Computed values

formula; space group; case; method; result
AlSbSe4; C2/m; neutral interstitial aluminum (Al(i)), 36-atom supercell; r²SCAN+D3(BJ)-ATM; N(E) within ~0.4 eV of EF 0.168 states/eV per atom
Mg2ScCu; P4mm; neutral Cu-on-Mg antisite (12-fold site), 32-atom cell; HSE06 hybrid DFT; N(E) within ~0.4 eV of EF 0.433 states/eV per atom
Zr8C4N3O; R-3m; -; r2SCAN meta-GGA; N(E) within ~0.4 eV of EF 0.256 states/eV per atom
ScPtNiSn; F-43m; neutral tin-on-platinum antisite (SnPt), 32-atom supercell; r2SCAN meta-GGA; N(E) within ~0.4 eV of EF 0.476 states/eV per atom
V2Ru3; I4/mmm; zirconium on the vanadium site (Zr(V)), site fraction 1/10; DFT-LDA; N(E) within ~0.4 eV of EF 0.923 states/eV per atom
Fe2CoGa; P4/mmm; neutral iron vacancy defect (VFe), 32-atom supercell; DFT (PBEsol); "N(E) within ~0.4 eV of EF 0.831 states/eV per atom; spin polarization ratio near the Fermi energy -56.71 %; net spin magnetisation per cell 46.03 μB; largest local spin magnetic moment μ_spin 2.520 μB"
ordered Hf0.125Ti0.875N; C2/m; molybdenum on the titanium site (MoTi) (site 4 of 4), site fraction 1/21; DFT (PBEsol); N(E) within ~0.4 eV of EF 0.408 states/eV per atom
NbMoS2Se2; Pm; -; rVV10; N(E) within ~0.4 eV of EF 0.399 states/eV per atom
Ni7Cu2; P-62m; -; r2SCAN meta-GGA; "N(E) within ~0.4 eV of EF 1.043 states/eV per atom; spin polarization ratio near the Fermi energy -69.57 %; largest local spin magnetic moment μ_spin 0.791 μB"
Y4AuAl3; P4/mmm; -; r²SCAN+SOC; N(E) within ~0.4 eV of EF 0.522 states/eV per atom
YRuRh2C; P4/mmm; neutral Rh vacancy, 30-atom cell; r2SCAN meta-GGA; N(E) within ~0.4 eV of EF 0.486 states/eV per atom
ordered Hf2Se0.5S0.5; P-6m2; -; r²SCAN+SOC; N(E) within ~0.4 eV of EF 0.445 states/eV per atom